With MACE-MPA-0 (machine-learned potential), we obtain for VFeN2 in P-4m2, No. 115 (-2% uniaxial strain parallel to [100]) a mean atomic volume of 9.8 Å³/atom. With PBE, we obtain for a sheet of HfSn3Se6S2 (biaxial in-plane strain ε = +1.5%) (remark: doubtful) a hole effective mass m_h* harmonically averaged over directions of 0.483 m_0.